Simulation summary

the reaction Al(CH3)3F* + MoF5* → Al(CH3)2F* + Mo(CH3)F5* on Mo(111); rev-vdW-DF2 (remark: this method missed its lab check; only an estimate, as no saddle converged; further bonds break past the saddle); barrier height from the separately adsorbed reactants: 1.69 eV
(101) surface of α-cristobalite SiO₂ with 4.9 Q³ silanols/nm², band of the Si-O stretch of O bonded to Hf and Si (mixed with the Hf-O stretch of O bonded to Hf and Si; one mode per cell) at the reacting site after the step O-HfCl3* + tBuOH → O-HfCl2(OtBu)* + HCl (earlier: HfCl4 binds at O-H and loses Cl as HCl), 1.6 nm² cell; r²SCAN+rVV10 (remark: the product may have lower forms); average length of the stretching bonds: 1.613 Å; longitudinal interatomic force constant (Cartesian IFC) of the bond: 24.8 eV/Å²; contribution of the assigned motion to the band: 41 %
stepped silicon (001)-(2×1) surface, nonrebonded SB edge structure, all other surface sites capped by H, reaction Si3H8(g) → SiH(SiH3)2* + H* (dissociative adsorption) at two neighbouring atoms of a step's edge (bare Si and bare Si), 4.73 nm² cell; RPBE//r²SCAN+rVV10 (remark: not checked against measurements); adsorption energy before reaction (negative if bound): 0.49 eV; reaction energy ΔE, separated reactants → product: -1.40 eV
Zn on In's site beside a vacancy of Se in free-standing monolayer InSe; rev-vdW-DF2 (remark: such values missed their lab check); (+1/0) charge transition level above the VBM: 0.47 eV; donor ionization energy (+1/0): 0.99 eV; vacuum-referenced (+1/0) charge transition level: -5.69 eV; acceptor ionization energy (0/−1): 0.90 eV; (0/−1) charge transition level below the CBM: 0.57 eV; vacuum-referenced (0/-1) charge transition level: -5.26 eV
SiHCl₃ on Ni/Si-terminated NiSi(111) with 1.9 dmap nm⁻² preadsorbed, 1.54 nm² cell, dmap: 1-dimethylamino-2-propoxide; rev-vdW-DF2 (remark: the layer has a lower arrangement that the search missed); total net Bader charge summed over the adsorbate atoms: -0.01 e; Δφ on adsorption: 0.28 eV; highest adsorbate normal-mode frequency (harmonic approximation): 2221 cm-1
Pca2_1 Hf₀.₅Zr₀.₅O₂(001) ferroelectric capacitor with RuAl(110) top and bottom electrodes in short circuit, 8 cation planes thick, ordered alloy, CsCl-type RuAl strained to fit the film, abrupt single-domain model, polarization counted from cubic fluorite, with 1/2 O removed and 1/2 N added for each outermost cation at its top interface, polarized away from the top interface; r²SCAN+rVV10 (remark: not checked against measurements); mid-film out-of-plane polarization as a fraction of the bulk value: 100 %
SiHCl₃(ads) → SiCl₃(ads) + H(ads) over Si-precovered (14.4 per nm²) Ru/Si-terminated RuSi(110) of the CsCl type, 0.97 nm² cell; r²SCAN+rVV10//rev-vdW-DF2 (remark: the same calculation in rev-vdW-DF2 missed its lab check on clean surfaces' barriers); forward activation barrier from the adsorbed reactant: 0.94 eV; apparent activation barrier, referenced to the gas-phase reactant: 0.52 eV
Nb-alloyed KTaO₃ perovskite with 6 Nb on the Ta sublattice per 8 formula units, one quasi-random cell, stress-free, space group Cm, pseudocubic axes a ≤ b ≤ c; DFT-PBEsol (remark: the same calculation in PBEsol on the r2SCAN+rVV10 structure missed its lab check; one mode may be slightly unstable); optical relative permittivity parallel to a: 5.63; high-frequency relative permittivity ε∞ in the b direction: 5.63; optical dielectric constant along the c axis: 5.50
Zn_2/O-TiN(111) (full O layer on the next N sites), unreacted with the surface; DFT-PBEsol (remark: the same calculation in r2SCAN+rVV10 missed its lab check; an idealized termination); total energy difference, heaped or upright configuration minus flat-lying configuration: 0.23 eV
the gas-phase protolysis Al(CH3CH(CH3)O)(CH3)2 + HI → Al(CH3CH(CH3)O)(CH3)I + CH4; transition-state theory with Eckart tunneling on r²SCAN-D4//ωB97X-D3(BJ) (remark: the same calculation in ωB97M-V missed its lab check on rates); common logarithm of the high-pressure limiting rate coefficient in cm³ molecule⁻¹ s⁻¹ at 100 °C: -13.9; common logarithm of the high-pressure limiting rate coefficient in cm³ molecule⁻¹ s⁻¹ at 200 °C: -13.9; common logarithm of the high-pressure limiting rate coefficient in cm³ molecule⁻¹ s⁻¹ at 300 °C: -13.9; common logarithm of the high-pressure limiting rate coefficient in cm³ molecule⁻¹ s⁻¹ at 400 °C: -13.9
otherwise clean InN(10-10), reaction CH3* + H* → CH4(g) (recombinative desorption) at two bonded surface atoms (In-CH3 and N-H), 1.61 nm² cell; r²SCAN+rVV10; Bader charge of the reacting In atom at the transition state: 1.55 e; Bader charge of the reacting N atom at the transition state: -1.50 e; Bader charge of the reacting H atom at the transition state: 0.35 e; Bader charge of the reacting C atom at the transition state: -0.41 e
bare (110) surface of InP, etch step *PH + HF(g) → F (on 1 In) + *PH-H (HF splitting its H-F bond; once the site has reacted with 1 HF), 1.47 nm² cell; HSE06-D3(BJ)//r²SCAN+rVV10 (remark: its k-points omit Γ, so the gap may be too wide); theoretical thin-slab energy gap before the reaction step, taking surface states into account: 2.29 eV; energy of the highest occupied state of the initial slab, referenced to vacuum: -6.14 eV; position of the slab's lowest empty level prior to reaction, with the vacuum level set to zero: -3.85 eV; theoretical Eg of the thin slab with adsorbed products, surface states included: 2.29 eV
reaction Ru(cymene)(tmm)* → Ru(cyclo[C(C(CH3)2)CHCHC(CH3)CHCH])(tmm)* + H* on Ru(0001) precovered with 1.9 tmm per nm², 1.59 nm² cell, cymene: p-cymene, tmm: trimethylenemethane; r²SCAN+rVV10//rev-vdW-DF2 (remark: the same calculation in rev-vdW-DF2 missed its lab check on clean surfaces' barriers; the barrier may be too high, as the path starts above the reactants' lowest state; it binds differently on the clean surface); difference in gas-referenced transition-state energy between the covered and clean surfaces (covered − clean): 1.63 eV
tetragonal SrTiO3 (space group I4/mcm), Rh on Ti's site, net spin 1 μB at charge 0 and 0 μB at charge -1; HISS (remark: depends on the cell's size; may include a distortion of the host itself; such values missed their lab check); photon energy of vertical emission on electron capture at charge 0, if radiative: 1.54 eV; E_abs for electron photoemission to the conduction band from q = -1 (vertical): 3.42 eV; vertical emission energy for radiative capture of a hole by the defect in charge state -1: 0.64 eV; vertical photoionization energy for hole emission from charge state 0: 2.52 eV
amorphous mixed oxide of indium, gallium and zinc in the atomic proportions 3:1:1, O atom (bonded to 3 In; 3.17 Å from the defect) at an O vacancy (charge 0; the missing O was bonded to 2 In and 2 Zn; nearest metals Zn at 1.4 Å, Zn at 1.5 Å, In at 2.4 Å, In at 2.6 Å and Zn at 3.6 Å); DFT-r2SCAN (remark: such values missed their lab check; a learned potential made the glass); ¹⁷O QCC (C_Q): 5.10 MHz; electric field gradient asymmetry parameter: 0.72
protolytic ligand substitution of ReF₆(g) with (CH₃)₂NNH₂(g) that produces Re(CH₃N(CH₃)NH)F₅(g) and releases HF(g); transition-state theory with Eckart tunneling on r²SCAN-D4//ωB97X-D3(BJ) (remark: the same calculation in ωB97M-V missed its lab check on rates; overstated, as the saddle lies below the reactants; strong spin-orbit coupling is left out); common logarithm of the high-pressure limiting rate coefficient in cm³ molecule⁻¹ s⁻¹ at 100 °C: -13.0; common logarithm of the high-pressure limiting rate coefficient in cm³ molecule⁻¹ s⁻¹ at 200 °C: -13.7; common logarithm of the high-pressure limiting rate coefficient in cm³ molecule⁻¹ s⁻¹ at 300 °C: -14.1; common logarithm of the high-pressure limiting rate coefficient in cm³ molecule⁻¹ s⁻¹ at 400 °C: -14.3